{"compound": "Y2Pt2Ga3", "space_group": "C2/m", "method": "GAM", "volume [Å^3/atom]": 19}
{"compound": "cubic U₃ReO₁₂", "space_group": "Im-3m", "method": "r2SCAN", "remark": "doubtful", "N(E) within ~0.4 eV of E_F [states/eV per atom]": 0.584}